DFT results

Compound & Symmetry & System & Method & Result \\
\hline
gamma-TiAl & P4/mmm & - & PBE+rVV10L & DOS within ~0.2 eV of E$_{F}$ 0.913 states/eV per atom \\
orthorhombic Ti$_{2}$CN & Pmm2 & under uniaxial strain of -0.8% in the [010] direction & DFT-PBE & DOS within ~0.2 eV of E$_{F}$ 0.741 states/eV per atom; average Fermi velocity 2.318 10⁵ m/s; strain energy E$_{s}$ 0.743 meV per atom; uniaxial tensile stress (negative in compression) -3.150 GPa \\
tetragonal ordered CdS$_{0.5}$Se$_{0.5}$ & P4/mmm & at p = 6 GPa & DFT-r2SCAN & DOS within ~0.2 eV of E$_{F}$ 0.023 states/eV per atom \\
orthorhombic NbTi$_{2}$Si$_{6}$ & C222 & uniaxial [010] strain of +1.5%, laterally clamped & DFT-PBE & DOS within ~0.2 eV of E$_{F}$ 0.315 states/eV per atom; strain energy E$_{s}$ 3.089 meV per atom; uniaxial tensile stress (negative in compression) 4.793 GPa \\